Relaxed structures from a DFT study of interstitial C near the interface of amorphous Al2O3 on amorphous InGaZn4O7

They can include metastable forms and reference structures, such as a clean host or a free molecule. Learned potentials proposed many of the starting structures, and made any amorphous part.

A periodic cell (Al52CGa11In11O155Zn44, net moment 2 μB), relaxed in r2SCAN:
274
Lattice="11 0 0 0 11 0 0 0 25.5228" pbc="T T T"
Al 3.619 1.361 0.039
O 8.511 7.746 0.119
Zn 3.37 4.402 0.157
Zn 0.61 1.385 0.318
O 5.372 4.103 0.298
Al 10.665 4.576 0.36
Zn 10.466 7.91 0.425
Zn 5.033 8.591 0.397
Zn 2.156 7.05 0.462
Ga 6.582 0.522 0.59
O 6.989 9.756 0.586
In 7.536 5.814 0.68
O 3.171 8.874 0.795
O 5.975 7.212 1.443
O 2.902 5.653 1.499
Zn 8.613 2.296 1.574
O 3.944 1.886 1.691
O 10.427 1.568 1.873
O 7.717 3.995 2.056
O 10.823 4.473 2.137
O 0.822 7.641 2.067
In 7.713 8.456 2.139
O 6.827 1.414 2.156
In 5.641 3.249 2.346
Zn 4.427 6.529 2.417
O 8.654 6.591 2.505
Zn 1.281 5.725 2.65
Zn 2.337 8.933 2.674
Zn 10.73 10.895 2.85
O 9.512 9.374 2.956
O 1.67 10.72 2.974
Ga 3.039 0.981 3.066
Zn 0.324 2.796 3.219
O 4.812 4.912 3.388
Zn 10.478 7.725 3.557
O 3.767 7.938 3.631
In 8.907 4.842 3.651
O 6.929 9.608 3.66
O 4.399 0.002 3.814
O 2.159 2.466 3.803
Zn 6.302 0.648 3.89
O 5.463 2.524 4.424
O 1.901 5.496 4.491
Zn 5.226 9.001 4.457
Ga 8.63 10.032 4.619
O 10.159 3.377 4.719
O 10.272 0.173 4.81
In 3.371 3.877 4.759
O 0.92 8.411 4.842
Zn 5.701 5.799 4.883
O 9.925 6.341 5.018
Zn 2.59 7.317 5.102
O 7.537 5.052 5.285
Zn 0.98 10.341 5.341
O 7.66 0.459 5.367
O 6.348 7.438 5.577
Zn 4.318 0.619 5.684
In 0.329 4.835 5.794
O 8.916 8.674 5.829
Zn 9.435 1.611 5.909
Ga 8.12 6.894 5.925
O 4.651 4.689 6.145
O 2.472 0.299 6.163
In 6.458 3.28 6.202
O 5.019 9.806 6.226
In 10.754 7.971 6.619
O 1.866 3.609 6.66
O 3.29 7.74 6.84
Zn 6.637 10.823 6.922
Zn 1.545 1.683 7.029
O 5.426 1.492 7.061
O 8.217 2.501 7.145
Zn 5.387 8.182 7.257
O 0.591 6.199 7.447
O 0.815 9.556 7.401
Zn 2.929 9.645 7.354
O 10.732 1.502 7.586
O 8.748 6.896 7.74
Zn 4.703 5.137 8.023
O 6.267 4.05 8.247
Zn 2.373 6.817 8.229
O 6.76 9.611 8.416
Zn 9.732 2.894 8.525
Ga 2.006 3.858 8.526
O 5.622 6.779 8.546
Zn 4.26 1.206 8.58
Zn 0.084 10.86 8.625
Zn 7.019 2.345 8.78
O 2.595 2.143 8.909
Zn 7.326 5.637 8.853
Zn 10.267 5.736 8.946
O 3.88 10.322 8.931
O 3.134 5.143 9.161
In 8.359 8.517 9.152
O 8.819 4.485 9.346
O 0.423 4.016 9.415
O 9.554 10.141 9.677
O 5.72 1.391 9.937
O 2.386 7.739 9.862
O 8.596 2.045 10.06
Zn 5.714 10.235 10.067
O 10.46 7.15 10.259
O 1.186 10.974 10.252
O 7.551 7.085 10.434
Zn 5.547 7.291 10.4
In 2.867 9.618 10.679
Ga 8.595 0.374 10.802
In 2.166 1.703 10.977
Ga 8.454 3.68 11.09
Ga 1.104 7.263 11.056
Zn 3.492 5.11 11.213
O 6.633 3.899 11.345
O 4.786 8.852 11.252
O 7.218 10.339 11.317
Ga 5.444 2.472 11.382
Zn 0.436 4.4 11.365
Zn 10.81 9.975 11.393
O 3.747 3.192 11.574
Zn 9.009 6.94 11.726
O 3.496 0.319 11.818
O 9.635 4.933 11.836
O 4.962 6.136 11.939
O 1.725 5.768 12.049
O 1.215 8.811 12.048
O 9.797 0.41 12.183
O 0.748 2.664 12.166
O 9.425 8.631 12.654
Zn 6.496 5.303 12.75
O 8.477 2.633 12.869
Zn 4.751 7.835 12.964
Zn 7.767 9.564 12.99
O 5.661 1.607 13.12
Ga 10.202 1.972 13.118
Al 4.141 0.528 13.413
O 8.022 6.213 13.6
Zn 0.038 8.568 13.684
Zn 9.685 5.264 13.78
O 3.028 7.515 13.86
Zn 4.318 3.265 13.975
Al 2.021 6.058 13.995
Ga 7.131 2.414 14.09
Zn 1.593 2.669 14.132
O 6.357 8.294 14.091
O 2.733 4.415 14.215
O 0.24 6.648 14.226
O 3.22 1.653 14.306
O 6.203 4.06 14.31
O 4.25 9.969 14.314
O 0.218 1.237 14.415
O 10.53 3.712 14.392
O 7.237 10.607 14.58
O 1.265 9.607 14.836
Al 2.885 8.904 14.916
Al 7.591 7.29 14.952
Al 5.812 9.731 15.218
Al 0.396 10.983 15.544
O 7.815 1.868 15.744
O 9.061 7.797 15.825
Al 8.159 0.16 15.939
O 9.743 10.398 15.945
Al 5.912 4.745 16.027
O 4.378 5.679 15.975
O 1.857 5.999 15.985
Al 0.213 6.676 16.046
O 4.613 3.234 16.125
Al 10.761 3.747 16.105
Al 2.991 4.411 16.11
O 1.5 3.246 16.248
O 6.871 6.336 16.234
O 5.342 0.141 16.524
O 10.12 5.394 16.601
O 3.222 8.392 16.562
O 6.377 8.868 16.673
Al 9.751 8.932 16.94
O 7.401 4.117 16.977
O 0.922 0.515 17.058
Al 4.847 1.767 17.064
O 0.352 8.162 17.054
O 9.86 2.826 17.242
Al 3.525 6.472 17.36
Al 1.621 1.988 17.51
Al 7.966 2.492 17.508
Al 8.534 5.356 17.515
O 7.757 10.983 17.687
Al 6.434 7.432 17.775
Al 1.952 8.621 17.788
O 3.295 1.534 17.912
O 3.096 4.7 17.899
Al 6.092 10.217 17.929
O 6.17 2.3 18.195
O 5.04 6.523 18.408
O 7.788 6.578 18.58
O 2.451 7.173 18.598
O 9.465 9.351 18.649
O 2.249 9.999 18.802
O 1.101 2.917 18.922
O 5.976 8.804 19.047
O 8.781 1.851 19.093
Al 10.188 3.029 19.091
O 9.16 4.533 19.092
Al 8.963 0.084 19.193
Al 3.325 0.329 19.203
O 5.08 0.109 19.274
Al 2.526 4.166 19.443
Al 5.753 3.082 19.7
O 1.151 5.267 20.044
Al 10.036 8.413 20.016
O 3.964 3.106 20.088
O 6.46 4.676 20.074
Al 8.179 5.584 20.143
Al 5.194 5.924 20.058
O 0.753 8.357 20.103
O 10.722 0.184 20.155
Al 2.048 6.936 20.304
Al 1.222 10.088 20.372
O 9.36 6.916 20.482
Al 5.03 8.651 20.536
O 7.715 10.707 20.47
O 3.565 5.59 20.608
Al 6.086 0.336 20.761
O 2.465 0.401 20.754
O 10.527 2.96 20.943
O 3.31 8.357 20.957
O 5.923 2.045 21.139
O 5.856 7.164 21.161
Al 0.601 4.289 21.365
Al 10.791 1.32 21.596
O 9.585 9.1 21.622
O 5.316 9.997 21.639
Al 4.254 2.641 21.839
O 2.206 3.73 22.013
O 8.347 5.538 22.097
O 1.835 6.662 22.12
Al 8.268 10.176 22.079
Al 9.033 7.277 22.189
O 0.994 10.023 22.308
O 9.372 0.751 22.423
Al 3.254 5.355 22.476
Al 2.379 0.304 22.551
Al 2.962 8.086 22.735
O 3.981 1.147 22.754
O 4.652 4.133 22.781
O 1.088 1.589 22.892
O 10.885 4.83 22.905
O 7.622 8.118 22.872
Al 5.952 7.262 23.04
O 6.941 0.088 23.089
O 8.272 2.998 23.147
O 4.201 6.84 23.121
Al 9.171 4.635 23.323
O 10.419 7.478 23.3
Al 10.654 9.305 23.335
Al 5.099 10.568 23.387
C 7.107 3.023 23.534
O 3.275 9.849 23.482
Al 1.65 3.244 23.744
Al 0.861 6.366 23.666
Al 8.42 0.754 23.869
O 8.962 9.971 23.976
Al 5.753 4.392 24.131
O 2.266 5.085 24.062
O 5.734 8.825 24.12
O 6.511 5.963 24.188
O 1.949 7.862 24.23
Al 7.62 8.891 24.577
O 3.037 2.757 24.746
O 0.295 9.541 25.043
Al 2.118 9.587 25.007
O 5.053 0.436 25.075
O 0.394 3.167 25.084
O 9.059 4.722 25.084
O 8.088 1.423 25.4
O 0.316 6.141 25.413
O 2.172 0.344 25.471

A periodic cell (Al52CGa11In11O155Zn44, net moment 2 μB), relaxed in r2SCAN:
274
Lattice="11 0 0 0 11 0 0 0 25.5228" pbc="T T T"
O 2.179 0.341 0.007
Al 3.626 1.366 0.048
Zn 3.325 4.408 0.16
O 8.519 7.752 0.157
Zn 0.579 1.372 0.257
O 5.29 4.156 0.365
Al 10.669 4.593 0.353
Zn 2.182 7.043 0.429
Zn 10.477 7.928 0.388
Zn 5.068 8.627 0.388
Ga 6.654 0.511 0.534
In 7.528 5.826 0.647
O 6.957 9.726 0.587
O 3.189 8.872 0.792
Zn 8.615 2.331 1.483
O 2.88 5.665 1.52
O 5.989 7.215 1.469
O 3.923 1.895 1.708
O 10.445 1.602 1.875
O 6.829 1.433 2.109
O 7.733 4.021 2.053
O 10.818 4.491 2.143
O 0.819 7.668 2.074
In 7.715 8.466 2.131
In 5.64 3.256 2.313
Zn 4.427 6.527 2.391
Zn 1.259 5.768 2.638
O 8.706 6.641 2.58
Zn 2.338 8.933 2.64
Zn 10.71 10.923 2.823
O 9.501 9.412 2.953
O 1.657 10.71 3.049
Ga 3.03 0.98 3.063
Zn 0.33 2.815 3.202
O 4.805 4.917 3.389
Zn 10.432 7.722 3.525
In 8.915 4.85 3.646
O 3.762 7.937 3.627
O 6.92 9.615 3.656
O 4.392 0.011 3.82
Zn 6.299 0.657 3.844
O 2.153 2.463 3.825
O 5.489 2.533 4.395
Zn 5.227 8.993 4.441
O 1.893 5.496 4.482
Ga 8.623 10.041 4.606
O 10.173 3.396 4.719
In 3.372 3.889 4.724
O 10.269 0.184 4.809
O 0.89 8.391 4.839
Zn 5.698 5.788 4.876
O 9.923 6.325 5.064
Zn 2.577 7.33 5.083
O 7.534 5.04 5.277
Zn 0.998 10.333 5.256
O 7.651 0.466 5.355
O 6.341 7.419 5.582
Zn 4.304 0.579 5.691
In 0.335 4.843 5.787
O 8.905 8.668 5.803
Zn 9.428 1.591 5.92
Ga 8.114 6.887 5.923
O 4.634 4.67 6.136
O 2.453 0.274 6.167
In 6.452 3.264 6.184
O 5.028 9.786 6.215
In 10.735 7.964 6.608
O 1.831 3.602 6.658
O 3.266 7.734 6.832
Zn 6.633 10.812 6.905
O 5.409 1.483 7.045
Zn 1.532 1.667 7.02
O 8.213 2.498 7.139
Zn 5.366 8.176 7.254
O 0.576 6.188 7.447
O 0.793 9.531 7.416
Zn 2.872 9.625 7.374
O 10.722 1.497 7.591
O 8.745 6.912 7.74
Zn 4.696 5.128 8.014
O 6.266 4.049 8.224
Zn 2.359 6.805 8.224
O 6.756 9.616 8.412
Zn 9.726 2.883 8.537
Ga 1.995 3.843 8.523
O 5.611 6.773 8.54
Zn 4.254 1.192 8.576
Zn 0.077 10.85 8.626
Zn 7.012 2.351 8.778
O 2.58 2.124 8.883
Zn 7.32 5.635 8.851
O 3.866 10.308 8.92
Zn 10.258 5.735 8.955
O 3.122 5.134 9.141
In 8.345 8.522 9.167
O 8.81 4.48 9.34
O 0.412 4.01 9.408
O 9.545 10.142 9.672
O 5.716 1.387 9.927
O 2.377 7.729 9.855
O 8.582 2.042 10.058
Zn 5.706 10.232 10.067
O 1.182 10.966 10.248
O 10.452 7.149 10.26
O 7.545 7.074 10.429
Zn 5.537 7.279 10.399
In 2.862 9.607 10.681
Ga 8.587 0.372 10.804
In 2.163 1.693 10.971
Ga 8.444 3.676 11.096
Ga 1.099 7.258 11.057
Zn 3.484 5.102 11.221
O 4.783 8.843 11.245
O 6.622 3.898 11.337
O 7.219 10.321 11.309
Ga 5.431 2.469 11.377
Zn 0.43 4.394 11.367
Zn 10.803 9.973 11.4
O 3.728 3.179 11.506
Zn 9 6.937 11.735
O 3.505 0.311 11.803
O 9.628 4.929 11.832
O 4.958 6.129 11.937
O 1.721 5.759 12.039
O 1.214 8.809 12.041
O 9.795 0.417 12.175
O 0.745 2.658 12.154
O 9.425 8.639 12.64
Zn 6.488 5.295 12.76
O 8.475 2.633 12.864
Zn 4.756 7.833 12.971
Zn 7.76 9.56 12.999
O 5.66 1.609 13.11
Ga 10.203 1.976 13.121
Al 4.146 0.516 13.403
O 8.021 6.214 13.595
Zn 0.034 8.565 13.686
Zn 9.682 5.259 13.784
O 3.027 7.507 13.853
Zn 4.333 3.245 14.037
Al 2.022 6.047 14.006
Ga 7.135 2.407 14.095
Zn 1.597 2.664 14.134
O 6.364 8.296 14.089
O 2.744 4.402 14.207
O 0.236 6.645 14.21
O 3.22 1.64 14.288
O 6.209 4.055 14.318
O 4.256 9.961 14.31
O 0.226 1.227 14.401
O 10.535 3.707 14.39
O 7.234 10.613 14.581
O 1.269 9.604 14.82
Al 2.886 8.896 14.915
Al 7.593 7.288 14.96
Al 5.814 9.732 15.236
Al 0.401 10.977 15.54
O 7.827 1.865 15.741
O 9.082 7.786 15.812
Al 8.164 0.155 15.944
O 9.748 10.39 15.938
Al 5.92 4.748 16.041
O 4.369 5.665 15.985
O 1.839 5.976 15.964
Al 0.202 6.679 16.036
O 4.615 3.221 16.132
Al 10.774 3.745 16.109
Al 2.98 4.41 16.125
O 1.51 3.23 16.246
O 6.85 6.344 16.227
O 5.347 0.13 16.534
O 10.127 5.388 16.602
O 3.227 8.385 16.555
O 6.408 8.868 16.679
Al 9.758 8.926 16.942
O 0.939 0.51 17.047
O 7.418 4.122 16.973
O 0.364 8.164 17.041
Al 4.857 1.756 17.078
O 9.868 2.828 17.24
Al 3.546 6.458 17.387
Al 1.637 1.977 17.523
Al 7.981 2.491 17.511
Al 8.563 5.336 17.546
O 7.769 10.983 17.689
Al 6.449 7.427 17.787
Al 1.962 8.62 17.79
O 3.311 1.526 17.929
O 3.09 4.692 17.916
Al 6.109 10.216 17.951
O 6.184 2.305 18.182
O 5.058 6.506 18.413
O 7.81 6.574 18.58
O 2.462 7.173 18.598
O 9.47 9.337 18.647
O 2.27 9.997 18.802
O 1.109 2.91 18.924
O 8.797 1.844 19.086
Al 10.204 3.019 19.098
O 9.165 4.516 19.104
O 5.974 8.792 19.051
Al 8.982 0.077 19.203
Al 3.356 0.319 19.222
O 5.115 0.112 19.296
Al 2.529 4.168 19.482
Al 5.765 3.078 19.691
O 1.132 5.284 20.029
Al 10.023 8.388 20.022
O 10.741 0.19 20.144
O 3.983 3.111 20.122
O 6.461 4.675 20.064
Al 5.191 5.916 20.072
O 0.748 8.354 20.083
Al 8.18 5.559 20.172
Al 2.037 6.939 20.302
Al 1.228 10.078 20.371
O 9.378 6.878 20.503
Al 5.032 8.647 20.548
O 7.755 10.706 20.486
O 3.551 5.594 20.607
Al 6.135 0.328 20.812
O 2.47 0.395 20.755
O 10.54 2.969 20.942
O 3.299 8.366 20.955
O 5.967 2.049 21.116
O 5.842 7.157 21.171
Al 0.56 4.341 21.371
Al 10.836 1.332 21.582
O 9.565 9.079 21.607
O 5.317 9.989 21.646
Al 4.371 2.641 21.865
O 2.146 3.786 22.012
O 8.334 5.498 22.102
O 1.817 6.672 22.122
Al 8.362 10.266 22.123
Al 9.03 7.247 22.212
O 0.991 10.022 22.305
O 9.43 0.765 22.422
Al 2.398 0.308 22.543
Al 3.231 5.359 22.482
O 4.01 1.15 22.748
Al 2.946 8.101 22.731
O 4.603 4.151 22.817
O 1.117 1.59 22.898
O 10.845 4.851 22.922
O 7.613 7.995 22.936
O 6.939 0.203 23.007
O 4.179 6.858 23.124
Al 5.938 7.252 23.06
O 8.315 2.943 23.219
Al 9.127 4.558 23.331
O 10.418 7.491 23.32
Al 10.627 9.323 23.339
Al 5.11 10.586 23.381
O 3.268 9.872 23.491
Al 8.308 1.159 23.7
C 7.061 3.104 23.704
Al 1.648 3.253 23.728
Al 0.836 6.372 23.665
O 8.941 9.931 23.899
O 2.246 5.1 24.081
O 5.739 8.869 24.098
Al 5.731 4.373 24.176
O 1.938 7.881 24.232
O 6.438 5.974 24.257
Al 7.652 8.885 24.554
O 3.019 2.751 24.751
Al 2.118 9.599 25.007
O 5.077 0.46 25.077
O 0.386 3.176 25.079
O 9.067 4.758 25.105
O 0.293 9.572 25.051
O 8.24 1.264 25.419
O 0.329 6.159 25.434

A periodic cell (Al52CGa11In11O155Zn44, charge +2), relaxed in r2SCAN:
274
Lattice="11 0 0 0 11 0 0 0 25.5228" pbc="T T T"
Al 3.62 1.386 0.032
Zn 3.559 4.405 0.07
O 5.508 3.929 0.174
O 8.556 7.761 0.158
Zn 0.551 1.318 0.316
Al 10.663 4.603 0.401
Zn 2.206 7.037 0.439
Zn 5.076 8.628 0.373
Ga 6.614 0.493 0.516
Zn 10.496 7.925 0.494
O 6.966 9.721 0.572
In 7.542 5.806 0.683
O 3.196 8.874 0.774
Zn 8.592 2.277 1.431
O 2.966 5.617 1.433
O 5.982 7.197 1.406
O 3.933 1.909 1.68
O 10.389 1.554 1.875
O 6.839 1.364 2.106
O 7.756 3.961 2.068
O 0.868 7.626 2.098
In 7.728 8.444 2.128
O 10.833 4.498 2.183
In 5.694 3.211 2.296
Zn 4.445 6.525 2.394
O 8.634 6.574 2.53
Zn 1.35 5.709 2.618
Zn 2.369 8.939 2.664
O 1.672 10.722 2.918
Zn 10.731 10.885 2.855
Ga 3.036 0.979 3.045
O 9.529 9.354 2.953
Zn 0.316 2.781 3.199
O 4.856 4.89 3.332
In 8.938 4.822 3.649
Zn 10.503 7.715 3.578
O 3.78 7.92 3.622
O 6.931 9.586 3.645
O 4.385 0.001 3.808
O 2.156 2.456 3.804
Zn 6.297 0.626 3.854
O 5.484 2.519 4.386
O 1.951 5.473 4.469
Zn 5.253 8.958 4.457
Ga 8.624 10.012 4.604
O 10.189 3.362 4.733
In 3.421 3.851 4.694
O 10.27 0.154 4.814
Zn 5.729 5.764 4.844
O 0.924 8.389 4.876
O 9.964 6.302 5.022
Zn 2.604 7.312 5.097
O 7.653 0.438 5.349
O 7.56 5.033 5.282
Zn 0.942 10.306 5.395
O 6.342 7.4 5.575
Zn 4.294 0.55 5.685
In 0.377 4.819 5.766
O 8.924 8.628 5.778
Zn 9.43 1.585 5.911
Ga 8.116 6.868 5.921
O 4.654 4.668 6.109
O 2.449 0.259 6.194
In 6.453 3.25 6.184
O 5.036 9.771 6.214
In 10.732 7.921 6.637
O 1.852 3.589 6.678
O 3.276 7.726 6.848
Zn 6.634 10.807 6.911
O 5.397 1.469 7.038
Zn 1.541 1.668 7.038
O 8.204 2.472 7.135
Zn 5.377 8.163 7.258
O 0.771 9.519 7.427
Zn 2.883 9.608 7.393
O 0.592 6.15 7.451
O 10.725 1.486 7.592
O 8.77 6.907 7.734
Zn 4.699 5.126 7.991
O 6.261 4.037 8.22
Zn 2.367 6.797 8.238
O 6.762 9.606 8.418
Zn 9.714 2.866 8.527
Ga 1.992 3.842 8.541
O 5.617 6.763 8.548
Zn 4.236 1.185 8.566
Zn 0.064 10.846 8.644
Zn 6.997 2.331 8.772
O 2.585 2.132 8.936
Zn 7.312 5.62 8.863
O 3.865 10.302 8.937
Zn 10.269 5.713 8.964
O 3.137 5.128 9.149
In 8.349 8.507 9.176
O 8.813 4.471 9.336
O 0.421 3.996 9.451
O 9.549 10.123 9.705
O 5.688 1.387 9.927
O 2.369 7.735 9.865
O 8.577 2.027 10.039
Zn 5.707 10.23 10.065
O 10.439 7.139 10.265
O 1.17 10.969 10.267
O 7.539 7.063 10.441
Zn 5.529 7.298 10.399
In 2.856 9.614 10.696
Ga 8.586 0.372 10.812
In 2.127 1.702 11.004
Ga 8.436 3.666 11.076
Ga 1.085 7.259 11.056
Zn 3.474 5.128 11.2
O 6.606 3.903 11.313
O 4.777 8.857 11.27
O 7.212 10.327 11.316
Ga 5.406 2.48 11.358
Zn 0.429 4.384 11.4
Zn 10.806 9.976 11.422
O 3.715 3.205 11.616
Zn 8.999 6.922 11.743
O 3.445 0.312 11.855
O 9.62 4.912 11.853
O 4.935 6.154 11.942
O 1.713 5.77 12.056
O 1.196 8.796 12.067
O 9.776 0.393 12.211
O 0.724 2.656 12.242
Zn 6.479 5.314 12.713
O 9.406 8.592 12.716
O 8.429 2.595 12.789
Zn 4.75 7.847 12.989
Zn 7.776 9.586 12.996
O 5.612 1.612 13.095
Ga 10.152 1.961 13.164
Al 4.121 0.516 13.437
O 8 6.186 13.609
Zn 0.045 8.518 13.704
Zn 9.662 5.216 13.801
Zn 4.241 3.283 13.925
O 3.019 7.514 13.89
Ga 7.075 2.446 13.998
Al 2.002 6.058 14.005
O 6.364 8.315 14.145
Zn 1.56 2.603 14.188
O 2.637 4.394 14.248
O 6.144 4.083 14.273
O 0.223 6.581 14.262
O 3.207 1.625 14.366
O 4.264 9.972 14.375
O 0.156 1.201 14.475
O 10.304 3.595 14.491
O 7.232 10.654 14.566
Al 7.608 7.277 14.947
O 1.254 9.579 14.873
Al 2.887 8.899 14.953
Al 5.857 9.75 15.253
O 7.81 1.899 15.624
Al 0.362 10.932 15.583
Al 8.167 0.19 15.923
O 9.117 7.642 15.875
Al 5.865 4.824 15.968
O 4.316 5.698 15.962
O 9.693 10.328 15.96
O 4.538 3.264 16.073
Al 2.938 4.421 16.123
O 1.852 6.016 16.055
Al 0.175 6.629 16.093
Al 10.623 3.601 16.189
O 6.75 6.446 16.224
O 1.4 3.215 16.275
O 5.375 0.183 16.575
O 3.219 8.405 16.609
O 10.14 5.287 16.675
O 6.642 9.05 16.745
O 7.415 4.203 16.87
Al 4.769 1.804 16.993
Al 9.724 8.868 16.956
O 0.855 0.499 17.107
O 0.338 8.147 17.1
Al 7.801 2.524 17.302
Al 3.477 6.513 17.339
Al 1.613 1.958 17.527
O 9.696 2.681 17.45
Al 8.537 5.402 17.541
O 7.852 0.364 17.761
Al 6.426 7.518 17.775
Al 1.937 8.645 17.839
O 3.285 1.533 17.93
O 3.129 4.683 17.927
Al 6.14 10.364 18.01
O 6.109 2.424 18.074
O 4.992 6.636 18.396
O 7.758 6.615 18.576
O 2.406 7.168 18.626
O 9.401 9.375 18.641
O 1.109 2.968 18.895
O 2.289 10.032 18.853
O 5.906 8.906 19.035
O 9.171 4.595 19.099
Al 10.273 3.181 19.177
Al 8.979 0.059 19.257
Al 3.365 0.384 19.284
O 5.145 0.274 19.395
Al 2.49 4.222 19.454
Al 5.683 3.149 19.611
O 8.661 1.991 19.667
O 6.389 4.724 19.98
Al 5.15 5.972 20.018
Al 9.982 8.46 20.043
O 1.111 5.284 20.079
O 0.714 8.426 20.106
O 10.637 0.277 20.168
O 4.017 2.981 20.195
Al 8.153 5.593 20.18
Al 1.994 6.978 20.326
Al 1.173 10.157 20.375
O 9.335 6.956 20.476
Al 4.996 8.646 20.537
O 7.777 10.653 20.518
C 7.986 2.611 20.599
O 3.554 5.53 20.614
O 6.695 2.084 20.71
O 2.373 0.486 20.766
Al 6.178 0.298 20.915
O 10.664 3.002 20.956
O 3.269 8.337 20.973
O 5.825 7.17 21.149
Al 0.595 4.385 21.472
O 9.561 9.168 21.633
O 5.27 9.963 21.645
Al 10.799 1.385 21.687
Al 3.824 2.808 21.978
O 2.231 3.738 22.059
O 8.362 5.55 22.056
O 1.822 6.626 22.138
Al 9.03 7.283 22.201
Al 8.419 10.427 22.206
O 0.888 10.157 22.316
O 9.238 1.101 22.476
Al 3.304 5.415 22.538
Al 2.348 0.337 22.568
O 4.021 1.181 22.607
O 6.804 0.398 22.83
O 4.709 4.128 22.797
Al 2.961 8.103 22.753
O 1.093 1.653 22.959
O 10.805 4.761 23.009
O 7.625 7.981 22.966
O 4.209 6.879 23.149
Al 5.978 7.241 23.058
O 10.439 7.489 23.278
O 7.528 3.362 23.436
Al 8.931 4.563 23.364
Al 10.607 9.313 23.38
Al 5.053 10.565 23.365
Al 7.917 1.647 23.549
O 3.228 9.895 23.456
Al 0.824 6.376 23.702
Al 1.588 3.298 23.857
O 8.933 9.962 23.88
Al 6.025 4.234 24.009
O 2.267 5.103 24.081
O 5.743 8.901 24.07
O 6.531 5.901 24.181
O 1.936 7.89 24.223
Al 7.688 8.885 24.564
O 3.079 2.757 24.656
O 5.047 0.463 25.017
Al 2.104 9.604 25.027
O 9.069 4.731 25.138
O 0.284 9.555 25.078
O 0.422 3.17 25.213
O 8.015 1.417 25.262
O 2.173 0.366 25.455
O 0.333 6.163 25.45
